Computed values

monoclinic Mg6Si2SO [C2/m] by r²SCAN (remark: doubtful: the cell and its end members may not have kept one structure) → ΔE_mix vs. Imma Mg3SiO and Imma Mg3SiS 51.37 meV/atom